* α-quartz SiO2, pair made of an aluminum-for-silicon substitution and a tin-for-silicon substitution (Al_Si–Sn_Si), charge +1, spin 1, about C1 symmetry, nucleus: O with 2 Si at 1.59 to 1.64 Å, 4.72 Å from the atom with the most spin: r2SCAN on HSE06 geometries (remark: HSE06, which gave the structure, may spread the hole too far) e²qQ/h for ¹⁷O -4.28 MHz, local spin population from Voronoi analysis 0.095 electrons
* ferroelectric orthorhombic HfO2, pair made of a silicon-for-hafnium substitution and a titanium-for-hafnium substitution (Si_Hf–Ti_Hf), charge +1, spin 1/2, about C1 symmetry, nucleus: O with 1 Si at 1.86 Å and 2 Hf at 2.08 to 2.21 Å, 2.27 Å from the atom with the most spin: r2SCAN on HSE06 geometries (remark: a lower, rearranged state exists; the electron may be partly the host's own) e²qQ/h for ¹⁷O -2.88 MHz, local spin population from Voronoi analysis 0.237 electrons
* cubic Y2O3 in Ia-3, pair made of a germanium-for-yttrium substitution and a zirconium-for-yttrium substitution (Ge_Y–Zr_Y), charge +1, spin 1/2, on the Y site with 6 O at a mean 2.28 Å and the Y site with 6 O at a mean 2.28 Å, about C1 symmetry, nucleus: O with 1 Zr at 2.00 Å and 2 Y at 2.21 to 2.30 Å, 3.04 Å from the atom with the most spin: DFT-HSE06 (remark: this charge is never the stable one; the sign means little, as η is near 1) e²qQ/h for ¹⁷O -0.96 MHz, quadrupole asymmetry parameter 0.98
* alpha-Al2O3 in R-3c, Zn on Al's site next to interstitial Cu, charge +1, spin 1/2, about C1 symmetry, nucleus: O with 4 Al at 1.91 to 2.10 Å and 1 Cu at 1.97 Å, 1.97 Å from the atom with the most spin: r2SCAN on HSE06 geometries e²qQ/h for ¹⁷O 2.03 MHz, local spin population from Voronoi analysis 0.078 electrons